Simulation summary

r²SCAN+rVV10 gives the band of the rock of CH3 bonded to Si (mixed with the bend of OH bonded to Al; the higher in wavenumber of 2 such; 4 modes per cell) at the reacting site after the step O-H* + SiMe3(NMe2) → O-SiMe3* + HNMe2 on AlN(10-10) fully covered with Al–OH and N–H groups (one adsorbate per top-layer Al or N) (0.9 nm² cell) (remark: the product may have lower forms) a harmonic vibrational frequency (intensity-weighted average) of 854 cm⁻¹ and a ν̃_harm with H replaced by ²H of 708 cm⁻¹.

PBEsol predicts that the band of the Ge-H stretch of GeH2 bonded to Ge (one mode per cell) at the reacting site after the step Ge2H6(g) → Ge2H5* + H* (at the two atoms of one dimer (bare Ge and bare Ge)) on bare silicon (001) surface with a 2×1 reconstruction (2.4 nm² cell) (remark: the product may have lower forms) has a wave number (harmonic) of 1942 cm⁻¹.